{"compound": "wurtzite ZnO", "space_group": "P63mc", "system": "Ag on Zn's site next to a vacancy of Zn, net spin 0 μB at charge -1 and 1 μB at charge -2", "method": "r2SCAN meta-GGA", "remark": "such values missed their lab check", "E(q = -1, R_eq of q = -2) − E(q = -1, R_eq of q = -1) [eV]": 0.37, "Huang–Rhys factor on the q = -1 potential energy surface, starting from the q = -2 structure": 12, "effective phonon energy ħΩ in charge state -1, along the -1/-2 configuration coordinate [meV]": 18, "E(q = -2, R_eq of q = -1) − E(q = -2, R_eq of q = -2) [eV]": 0.43, "Huang–Rhys factor on the q = -2 potential energy surface, starting from the q = -1 structure": 15, "effective phonon energy ħΩ in charge state -2, along the -1/-2 configuration coordinate [meV]": 19}
{"compound": "rutile TiO2", "space_group": "P42/mnm", "system": "Zn on Ti's site, net spin 0 μB at charge 0 and 1 μB at charge -1, in a metastable form at charge -1", "method": "DD-r2SCAN", "remark": "one charge is never the lowest (negative U); depends on the cell's size; such values missed their lab check", "E(q = -1, R_eq of q = 0) − E(q = -1, R_eq of q = -1) [eV]": 0.46}
{"compound": "wurtzite aluminium nitride", "space_group": "P6_3mc, hexagonal", "system": "Y(Al), net spin moment: 1 μB for charge +1, 0 μB for charge 0", "method": "r2SCAN meta-GGA", "remark": "one charge would lose its carrier to a band; from an extrapolated curve; such values missed their lab check", "E(q = +1, R_eq of q = 0) − E(q = +1, R_eq of q = +1) [eV]": 0.38, "Huang–Rhys factor on the q = +1 potential energy surface, starting from the q = 0 structure": 8.2}
{"compound": "carbon", "space_group": "Fd-3m, cubic", "system": "nearest-neighbor Be(C)–O(C) pair, net spin moment: 1 μB for charge +1, 0 μB for charge 0", "method": "r2SCAN meta-GGA", "remark": "such values missed their lab check", "E(q = +1, R_eq of q = 0) − E(q = +1, R_eq of q = +1) [eV]": 0.14, "Huang–Rhys factor on the q = +1 potential energy surface, starting from the q = 0 structure": 1.4, "effective phonon energy ħΩ in charge state +1, along the +1/0 configuration coordinate [meV]": 100, "E(q = 0, R_eq of q = +1) − E(q = 0, R_eq of q = 0) [eV]": 0.25, "Huang–Rhys factor on the q = 0 potential energy surface, starting from the q = +1 structure": 2.1, "effective phonon energy ħΩ in charge state 0, along the +1/0 configuration coordinate [meV]": 117}
{"compound": "zincblende gallium monoarsenide", "system": "nearest-neighbor Zn(Ga)–V(Ga) pair, net spin moment: 2 μB for charge 0, 1 μB for charge -1", "method": "r2SCAN meta-GGA", "remark": "the same atoms are lower as another defect; it has rearranged away from the named sites; the spin is unsure; from an extrapolated curve; such values missed their lab check", "E(q = 0, R_eq of q = -1) − E(q = 0, R_eq of q = 0) [eV]": 0.32}
{"compound": "hafnium zirconate", "space_group": "Pc, monoclinic", "system": "nearest-neighbor Y(Zr)–V(O) pair, O site, CN = 1 Hf + 2 Zr, ⟨d⟩ = 2.11 Å, M = 1 μB (q = -2) and 0 μB (q = -3)", "method": "HSE06 hybrid DFT", "remark": "one charge is never the lowest (negative U); the pair isn't bound at some charges; such values missed their lab check", "E(q = -2, R_eq of q = -3) − E(q = -2, R_eq of q = -2) [eV]": 0.91, "Huang–Rhys factor on the q = -2 potential energy surface, starting from the q = -3 structure": 36, "effective phonon energy ħΩ in charge state -2, along the -2/-3 configuration coordinate [meV]": 19, "E(q = -3, R_eq of q = -2) − E(q = -3, R_eq of q = -3) [eV]": 0.76, "Huang–Rhys factor on the q = -3 potential energy surface, starting from the q = -2 structure": 27, "effective phonon energy ħΩ in charge state -3, along the -2/-3 configuration coordinate [meV]": 20}
{"compound": "4H-SiC", "space_group": "P63mc", "system": "N on C's site next to interstitial N, on the quasi-cubic site of C, net spin 1 μB at charge +1 and 0 μB at charge 0, in a metastable form at charge 0", "method": "HSE06 hybrid DFT", "remark": "it has rearranged away from the named sites; such values missed their lab check", "E(q = +1, R_eq of q = 0) − E(q = +1, R_eq of q = +1) [eV]": 1.18, "Huang–Rhys factor on the q = +1 potential energy surface, starting from the q = 0 structure": 24, "effective phonon energy ħΩ in charge state +1, along the +1/0 configuration coordinate [meV]": 48, "E(q = 0, R_eq of q = +1) − E(q = 0, R_eq of q = 0) [eV]": 0.98, "Huang–Rhys factor on the q = 0 potential energy surface, starting from the q = +1 structure": 16, "effective phonon energy ħΩ in charge state 0, along the +1/0 configuration coordinate [meV]": 57}
{"compound": "alpha-aluminum(III) oxide", "space_group": "R-3c, rhombohedral", "system": "Co(Al), net spin moment: 1 μB for charge +1, 0 μB for charge 0", "method": "HISS", "remark": "such values missed their lab check", "E(q = +1, R_eq of q = 0) − E(q = +1, R_eq of q = +1) [eV]": 0.94, "Huang–Rhys factor on the q = +1 potential energy surface, starting from the q = 0 structure": 10, "effective phonon energy ħΩ in charge state +1, along the +1/0 configuration coordinate [meV]": 83, "E(q = 0, R_eq of q = +1) − E(q = 0, R_eq of q = 0) [eV]": 0.98, "Huang–Rhys factor on the q = 0 potential energy surface, starting from the q = +1 structure": 11, "effective phonon energy ħΩ in charge state 0, along the +1/0 configuration coordinate [meV]": 86}
{"compound": "α-quartz SiO2", "space_group": "P3221", "system": "B on Si's site next to interstitial Cu, net spin 1 μB at charge +1 and 0 μB at charge 0", "method": "DD-r2SCAN", "remark": "such values missed their lab check", "E(q = +1, R_eq of q = 0) − E(q = +1, R_eq of q = +1) [eV]": 1.33, "E(q = 0, R_eq of q = +1) − E(q = 0, R_eq of q = 0) [eV]": 1.36}
{"compound": "diamond cubic elemental silicon", "space_group": "Fd-3m, cubic", "system": "Ir(Si), net spin moment: 1 μB for charge 0, 0 μB for charge -1", "method": "r2SCAN meta-GGA", "remark": "one charge would lose its carrier to a band; such values missed their lab check", "E(q = 0, R_eq of q = -1) − E(q = 0, R_eq of q = 0) [eV]": 0.13, "Huang–Rhys factor on the q = 0 potential energy surface, starting from the q = -1 structure": 8.2, "effective phonon energy ħΩ in charge state 0, along the 0/-1 configuration coordinate [meV]": 16, "E(q = -1, R_eq of q = 0) − E(q = -1, R_eq of q = -1) [eV]": 0.12, "Huang–Rhys factor on the q = -1 potential energy surface, starting from the q = 0 structure": 7.1, "effective phonon energy ħΩ in charge state -1, along the 0/-1 configuration coordinate [meV]": 16}
{"compound": "zinc-blende CdTe", "space_group": "F-43m", "system": "Mo on Cd's site, net spin 2 μB at charge +2 and 3 μB at charge +1", "method": "DD-r2SCAN", "remark": "such values missed their lab check", "E(q = +2, R_eq of q = +1) − E(q = +2, R_eq of q = +2) [eV]": 0.36, "Huang–Rhys factor on the q = +2 potential energy surface, starting from the q = +1 structure": 42, "effective phonon energy ħΩ in charge state +2, along the +2/+1 configuration coordinate [meV]": 8, "E(q = +1, R_eq of q = +2) − E(q = +1, R_eq of q = +1) [eV]": 0.36, "Huang–Rhys factor on the q = +1 potential energy surface, starting from the q = +2 structure": 39, "effective phonon energy ħΩ in charge state +1, along the +2/+1 configuration coordinate [meV]": 9}
{"compound": "bixbyite In2O3", "space_group": "Ia-3", "system": "Mo on In's site next to a vacancy of In, on the In site with 6 O neighbours at a mean 2.18 Å and the In site with 6 O neighbours at a mean 2.19 Å, net spin 1 μB at charge +1 and 0 μB at charge 0", "method": "DD-r2SCAN", "remark": "one charge is never the lowest (negative U); such values missed their lab check", "E(q = +1, R_eq of q = 0) − E(q = +1, R_eq of q = +1) [eV]": 1.12, "Huang–Rhys factor on the q = +1 potential energy surface, starting from the q = 0 structure": 35, "effective phonon energy ħΩ in charge state +1, along the +1/0 configuration coordinate [meV]": 28, "E(q = 0, R_eq of q = +1) − E(q = 0, R_eq of q = 0) [eV]": 1.23, "Huang–Rhys factor on the q = 0 potential energy surface, starting from the q = +1 structure": 34, "effective phonon energy ħΩ in charge state 0, along the +1/0 configuration coordinate [meV]": 32}
{"compound": "monoclinic hafnium(IV) oxide", "space_group": "P2_1/c, monoclinic", "system": "nearest-neighbor C(O)–Si(Hf) pair, 4-fold Hf-coordinated O site, mean distance 2.20 Å, total magnetic moment 0 μB for q = 0 and 1 μB for q = -1", "method": "DD-r2SCAN", "remark": "it has rearranged away from the named sites; one charge is never the lowest (negative U); a lower electronic state was found; such values missed their lab check", "E(q = 0, R_eq of q = -1) − E(q = 0, R_eq of q = 0) [eV]": 2.08, "E(q = -1, R_eq of q = 0) − E(q = -1, R_eq of q = -1) [eV]": 2.86}
{"compound": "hafnon (hafnium(IV) silicate)", "system": "Sb(Hf), net spin moment: 1 μB for charge 0, 0 μB for charge -1", "method": "r2SCAN meta-GGA", "remark": "one charge is never the lowest (negative U); such values missed their lab check", "E(q = 0, R_eq of q = -1) − E(q = 0, R_eq of q = 0) [eV]": 1.04, "Huang–Rhys factor on the q = 0 potential energy surface, starting from the q = -1 structure": 18, "effective phonon energy ħΩ in charge state 0, along the 0/-1 configuration coordinate [meV]": 49, "E(q = -1, R_eq of q = 0) − E(q = -1, R_eq of q = -1) [eV]": 1.14, "Huang–Rhys factor on the q = -1 potential energy surface, starting from the q = 0 structure": 20, "effective phonon energy ħΩ in charge state -1, along the 0/-1 configuration coordinate [meV]": 49}
{"compound": "β-gallium sesquioxide", "system": "Be(Ga), 4-fold O-coordinated Ga site, mean distance 1.84 Å, total magnetic moment 1 μB for q = 0 and 0 μB for q = -1", "method": "HSE06 hybrid DFT", "remark": "such values missed their lab check", "E(q = 0, R_eq of q = -1) − E(q = 0, R_eq of q = 0) [eV]": 1.15, "Huang–Rhys factor on the q = 0 potential energy surface, starting from the q = -1 structure": 28, "effective phonon energy ħΩ in charge state 0, along the 0/-1 configuration coordinate [meV]": 36, "E(q = -1, R_eq of q = 0) − E(q = -1, R_eq of q = -1) [eV]": 1.59, "Huang–Rhys factor on the q = -1 potential energy surface, starting from the q = 0 structure": 34, "effective phonon energy ħΩ in charge state -1, along the 0/-1 configuration coordinate [meV]": 42}
{"compound": "zincblende boron monoarsenide", "system": "Ir(B)", "method": "r2SCAN with HSE06 band edges", "remark": "unreliable, as a larger cell changes the relaxation energy greatly", "Franck-Condon shift d_FC for capture of an electron by a center of charge +1 [eV]": 0.30, "mean energy of the phonons coupled to electron capture by a center of charge +1 [meV]": 34}